DFT results

Ca3La2Mg4 (space group P-3m1, no. 164)
functional: r2SCAN
remark: metallic, and in good metals electrons carry most of the heat
K/G: 1.86
longitudinal sound velocity vL: 4.15 km/s
vt: 2.32 km/s
average acoustic velocity: 2.59 km/s
Debye temp.: 240 K
glass limit of κ_lat: 0.48 W m⁻¹ K⁻¹

MAX-phase Mn2GaC
functional: r2SCAN
remark: metallic, and in good metals electrons carry most of the heat
K/G: 1.70
longitudinal sound velocity vL: 6.46 km/s
vt: 3.71 km/s
average acoustic velocity: 4.12 km/s
Debye temp.: 547 K
glass limit of κ_lat: 1.5 W m⁻¹ K⁻¹

Sr2CaRh4Sn3 (space group P-4m2, no. 115)
functional: r2SCAN
remark: metallic, and in good metals electrons carry most of the heat
K/G: 3.09
longitudinal sound velocity vL: 4.15 km/s
vt: 1.97 km/s
average acoustic velocity: 2.22 km/s
Debye temp.: 233 K
glass limit of κ_lat: 0.56 W m⁻¹ K⁻¹

Yb2O2S (space group P-3m1, no. 164)
functional: r2SCAN
K/G: 1.77
longitudinal sound velocity vL: 5.05 km/s
vt: 2.87 km/s
average acoustic velocity: 3.19 km/s
Debye temp.: 380 K
glass limit of κ_lat: 0.96 W m⁻¹ K⁻¹

Ti2PtP2 (space group P63/mmc, no. 194)
functional: r2SCAN
remark: metallic, and in good metals electrons carry most of the heat
K/G: 4.31
longitudinal sound velocity vL: 5.31 km/s
vt: 2.23 km/s
average acoustic velocity: 2.53 km/s
Debye temp.: 300 K
glass limit of κ_lat: 0.87 W m⁻¹ K⁻¹

TmPtP (space group P-6m2)
functional: r2SCAN
remark: metallic, and in good metals electrons carry most of the heat
K/G: 2.86
longitudinal sound velocity vL: 4.20 km/s
vt: 2.05 km/s
average acoustic velocity: 2.30 km/s
Debye temp.: 260 K
glass limit of κ_lat: 0.66 W m⁻¹ K⁻¹

CuSnIrS4 (space group Imma, no. 74)
functional: r2SCAN
K/G: 1.89
longitudinal sound velocity vL: 5.07 km/s
vt: 2.82 km/s
average acoustic velocity: 3.14 km/s
Debye temp.: 352 K
glass limit of κ_lat: 0.84 W m⁻¹ K⁻¹

Ti4Sb2AsP (space group P-3m1, no. 164)
functional: r2SCAN
remark: metallic, and in good metals electrons carry most of the heat
K/G: 1.64
longitudinal sound velocity vL: 5.91 km/s
vt: 3.43 km/s
average acoustic velocity: 3.81 km/s
Debye temp.: 428 K
glass limit of κ_lat: 1.0 W m⁻¹ K⁻¹

Ni(SO4)2 (space group C2/m, no. 12)
functional: r²SCAN+U+rVV10
K/G: 1.80
longitudinal sound velocity vL: 3.18 km/s
vt: 1.80 km/s
average acoustic velocity: 2.00 km/s
Debye temp.: 259 K
glass limit of κ_lat: 0.71 W m⁻¹ K⁻¹

La6BiSe5 (space group C2/m, no. 12)
functional: r²SCAN+rVV10
remark: metallic, and in good metals electrons carry most of the heat
K/G: 1.98
longitudinal sound velocity vL: 4.18 km/s
vt: 2.30 km/s
average acoustic velocity: 2.56 km/s
Debye temp.: 247 K
glass limit of κ_lat: 0.51 W m⁻¹ K⁻¹

SrYAl4 (space group F-43m, no. 216)
functional: r2SCAN
remark: metallic, and in good metals electrons carry most of the heat
K/G: 1.32
longitudinal sound velocity vL: 6.08 km/s
vt: 3.73 km/s
average acoustic velocity: 4.12 km/s
Debye temp.: 440 K
glass limit of κ_lat: 0.97 W m⁻¹ K⁻¹

Cs2B6H6 (space group Fm-3m, no. 225)
functional: r2SCAN
K/G: 2.70
longitudinal sound velocity vL: 2.85 km/s
vt: 1.42 km/s
average acoustic velocity: 1.59 km/s
Debye temp.: 189 K
glass limit of κ_lat: 0.50 W m⁻¹ K⁻¹

Ba3Sr3Sb4As2 (space group P-62m)
functional: r²SCAN+rVV10
K/G: 1.84
longitudinal sound velocity vL: 3.57 km/s
vt: 2.00 km/s
average acoustic velocity: 2.23 km/s
Debye temp.: 198 K
glass limit of κ_lat: 0.38 W m⁻¹ K⁻¹

SrCo4Ge6 (space group I-42m, no. 121)
functional: r2SCAN
remark: metallic, and in good metals electrons carry most of the heat
K/G: 2.01
longitudinal sound velocity vL: 5.37 km/s
vt: 2.94 km/s
average acoustic velocity: 3.27 km/s
Debye temp.: 391 K
glass limit of κ_lat: 1.0 W m⁻¹ K⁻¹

SrNi4Sn12 (space group Im-3)
functional: r2SCAN
remark: metallic, and in good metals electrons carry most of the heat
K/G: 3.09
longitudinal sound velocity vL: 3.80 km/s
vt: 1.81 km/s
average acoustic velocity: 2.03 km/s
Debye temp.: 213 K
glass limit of κ_lat: 0.51 W m⁻¹ K⁻¹

MgHfCuZn (space group F-43m, no. 216)
functional: r2SCAN
remark: metallic, and in good metals electrons carry most of the heat
K/G: 1.90
longitudinal sound velocity vL: 4.61 km/s
vt: 2.56 km/s
average acoustic velocity: 2.85 km/s
Debye temp.: 335 K
glass limit of κ_lat: 0.84 W m⁻¹ K⁻¹

La2Ag2Zn (space group C2/m)
functional: r2SCAN
remark: metallic, and in good metals electrons carry most of the heat
K/G: 4.57
longitudinal sound velocity vL: 3.09 km/s
vt: 1.27 km/s
average acoustic velocity: 1.44 km/s
Debye temp.: 145 K
glass limit of κ_lat: 0.36 W m⁻¹ K⁻¹

Y2NiTiO6 (space group P21/c, no. 14)
functional: r²SCAN+U
K/G: 2.11
longitudinal sound velocity vL: 7.42 km/s
vt: 4.00 km/s
average acoustic velocity: 4.46 km/s
Debye temp.: 593 K
glass limit of κ_lat: 1.7 W m⁻¹ K⁻¹

RhInSn (space group I4/mmm, no. 139)
functional: r2SCAN
remark: metallic, and in good metals electrons carry most of the heat
K/G: 2.19
longitudinal sound velocity vL: 4.26 km/s
vt: 2.27 km/s
average acoustic velocity: 2.54 km/s
Debye temp.: 273 K
glass limit of κ_lat: 0.64 W m⁻¹ K⁻¹

Tb2Sn2O7 (space group Fd-3m)
functional: r2SCAN
K/G: 1.84
longitudinal sound velocity vL: 6.45 km/s
vt: 3.62 km/s
average acoustic velocity: 4.03 km/s
Debye temp.: 513 K
glass limit of κ_lat: 1.4 W m⁻¹ K⁻¹

Ni7Cu (space group Fm-3m)
functional: r2SCAN
remark: metallic, and in good metals electrons carry most of the heat
K/G: 2.23
longitudinal sound velocity vL: 6.05 km/s
vt: 3.20 km/s
average acoustic velocity: 3.58 km/s
Debye temp.: 485 K
glass limit of κ_lat: 1.4 W m⁻¹ K⁻¹

Y5IrAg4 (space group P4/mmm, no. 123)
functional: r2SCAN
remark: metallic, and in good metals electrons carry most of the heat
K/G: 2.69
longitudinal sound velocity vL: 3.96 km/s
vt: 1.98 km/s
average acoustic velocity: 2.22 km/s
Debye temp.: 232 K
glass limit of κ_lat: 0.54 W m⁻¹ K⁻¹

Y2Ir2Al3 (space group C2/m, no. 12)
functional: r2SCAN
remark: metallic, and in good metals electrons carry most of the heat
K/G: 2.12
longitudinal sound velocity vL: 4.89 km/s
vt: 2.63 km/s
average acoustic velocity: 2.94 km/s
Debye temp.: 327 K
glass limit of κ_lat: 0.79 W m⁻¹ K⁻¹

CaAl2Si2 (space group P-3m1)
functional: r2SCAN
remark: metallic, and in good metals electrons carry most of the heat
K/G: 1.42
longitudinal sound velocity vL: 7.39 km/s
vt: 4.46 km/s
average acoustic velocity: 4.93 km/s
Debye temp.: 531 K
glass limit of κ_lat: 1.2 W m⁻¹ K⁻¹
expt.: Debye temperature = 390 K (CaAl2Si2 type, calorimetric, relaxation calorimetry)